Calculated properties

Crystal & Space group & Functional & Result \\
\hline
LaMgPd$_{4}$Sb$_{2}$ & R-3m, rhombohedral & DFT-r2SCAN & states at the Fermi level per eV per atom of its element (La 5d) 0.77; states at the Fermi level per eV per atom of its element (La 4f) 0.074; states at the Fermi level per eV per atom of its element (Pd 4d) 0.22; states at the Fermi level per eV per atom of its element (Sb 5s) 0.029; states at the Fermi level per eV per atom of its element (Sb 5p) 0.42 \\
Er2ReB6 & Pbam & DFT-r2SCAN & states at the Fermi level per eV per atom of its element (Er 5d) 0.15; states at the Fermi level per eV per atom of its element (Re 5d) 0.81; states at the Fermi level per eV per atom of its element (B 2p) 0.083 \\
Y$_{3}$BiS$_{2}$ & P-3m1, trigonal & DFT-r2SCAN & states at the Fermi level per eV per atom of its element (Y 4d) 0.56; states at the Fermi level per eV per atom of its element (Bi 6s) 0.005; states at the Fermi level per eV per atom of its element (Bi 6p) 0.11; states at the Fermi level per eV per atom of its element (S 3p) 0.058 \\
LaAlSi & I-4m2 & DFT-r2SCAN & states at the Fermi level per eV per atom of its element (La 5d) 0.28; states at the Fermi level per eV per atom of its element (La 4f) 0.040; states at the Fermi level per eV per atom of its element (Al 3p) 0.083; states at the Fermi level per eV per atom of its element (Si 3p) 0.079 \\
Y$_{2}$RhIr$_{3}$P$_{4}$ & P-4m2, tetragonal & DFT-r2SCAN & states at the Fermi level per eV per atom of its element (Y 4d) 0.46; states at the Fermi level per eV per atom of its element (Rh 4d) 0.73; states at the Fermi level per eV per atom of its element (Ir 5d) 0.39; states at the Fermi level per eV per atom of its element (P 3p) 0.23 \\
TaCu$_{2}$Zn$_{3}$ & P4/mmm, tetragonal & DFT-r2SCAN & states at the Fermi level per eV per atom of its element (Ta 5d) 0.78; states at the Fermi level per eV per atom of its element (Cu 3d) 0.077; states at the Fermi level per eV per atom of its element (Zn 3d) 0.012 \\
TaW$_{2}$Mo & Immm, orthorhombic & DFT-r2SCAN & states at the Fermi level per eV per atom of its element (Ta 5d) 0.30; states at the Fermi level per eV per atom of its element (W 5d) 0.30; states at the Fermi level per eV per atom of its element (Mo 4d) 0.27 \\
NpAl$_{2}$ & Fd-3m, cubic & DFT-r2SCAN & states at the Fermi level per eV per atom of its element (Np 6d) 0.60; states at the Fermi level per eV per atom of its element (Np 5f) 0.47; states at the Fermi level per eV per atom of its element (Al 3p) 0.23 \\
SrNi$_{5}$P$_{3}$ & Cmcm, orthorhombic & DFT-r2SCAN & states at the Fermi level per eV per atom of its element (Sr 4d) 0.26; states at the Fermi level per eV per atom of its element (Ni 3d) 0.56; states at the Fermi level per eV per atom of its element (P 3p) 0.34 \\
orthorhombic Bi2 Ir1 Mg6 & Immm & r2SCAN+rVV10 & states at the Fermi level per eV per atom of its element (Ir 5d) 0.15; states at the Fermi level per eV per atom of its element (Bi 6s) 0.022; states at the Fermi level per eV per atom of its element (Bi 6p) 0.36 \\
LaMnFeC$_{2}$ & I-4m2, tetragonal & DFT-r2SCAN & states at the Fermi level per eV per atom of its element (La 5d) 0.40; states at the Fermi level per eV per atom of its element (La 4f) 0.096; states at the Fermi level per eV per atom of its element (Mn 3d) 0.51; states at the Fermi level per eV per atom of its element (Fe 3d) 0.57; states at the Fermi level per eV per atom of its element (C 2p) 0.12 \\
V$_{4}$SnC$_{2}$As & P-6m2, hexagonal & DFT-r2SCAN & states at the Fermi level per eV per atom of its element (V 3d) 0.89; states at the Fermi level per eV per atom of its element (Sn 5s) 0.046; states at the Fermi level per eV per atom of its element (Sn 5p) 0.17; states at the Fermi level per eV per atom of its element (C 2p) 0.070; states at the Fermi level per eV per atom of its element (As 4s) 0.014; states at the Fermi level per eV per atom of its element (As 4p) 0.10 \\